First-principles data

Q: What does HSE06 give for W (space group Fm-3m)?
A: The computed band gap is 0.00 eV.
In experiments on W (phase not stated), the band gap is 0 eV (a metal, no gap).

Task: estimate the HISS result for Fe7Ni2 (space group P-3m1) (+1.2% biaxial strain in the (0001) plane).
Answer: computed band gap 0.00 eV

Task: estimate the LDA result for Ga5Al3As8 (gallium aluminum arsenide) (space group Cm) (pressurized to 8 GPa).
Answer: computed band gap 1.08 eV

Q: What does mBEEF give for ZrNi2Si2 (zirconium nickel silicide) (space group I4/mmm) ([100], [001] shear strain component = +2.25%)?
A: The computed band gap is 0.00 eV.

Task: estimate the HSE06 result for Al4InPSb4 (space group I-4) (pressurized to 0.5 GPa).
Answer: computed band gap 1.77 eV

Task: estimate the HSE12s result for MoNi7 intermetallic (space group P-6m2).
Answer: computed band gap 0.00 eV

Q: What does mBEEF give for Lu4Co2NiZn (space group R-3m)?
A: The computed band gap is 0.00 eV.

Task: estimate the HSE06 result for Cd3S2Se4Zn3 (space group Pm) (-0.8% equibiaxial strain in (001)).
Answer: computed band gap 1.75 eV

Q: What does GW (G0W0@HSE06) give for Pb5ZnSe6 (lead zinc selenide) (space group C2/m) (+3% strain along [001], no Poisson relaxation)?
A: The computed band gap is 1.06 eV.

Q: What does PBEsol+SOC give for Sr3NbFe2O9 (strontium niobium iron oxide) (space group P-3m1)?
A: The computed band gap is 0.00 eV.

Task: estimate the vdW-DF2 result for CdMg5 intermetallic (space group P-62m).
Answer: computed band gap 0.00 eV

Task: estimate the PBEsol result for SrCa2Al4O9 (strontium calcium aluminum oxide) (space group R32).
Answer: computed band gap 3.42 eV

Task: estimate the LDA result for Mg2Hg2SSe3 (space group R3m) (+0.75% uniaxial strain along [1-100]) (remark: doubtful: the gap is so narrow that the bands may be crossed or inverted).
Answer: computed band gap 0.07 eV

Task: estimate the HSE06 result for MgHgS2 (space group Cm) (+1% biaxial strain in the (001) plane).
Answer: computed band gap 2.06 eV

Q: What does HSE06 give for KScIn2Br6 (space group R3) (R3 order with 100% unlike pairs)?
A: The computed band gap is 3.70 eV.

Q: What does HISS give for WCo2 intermetallic (space group C2/m) (pressurized to 6 GPa)?
A: The computed band gap is 0.00 eV.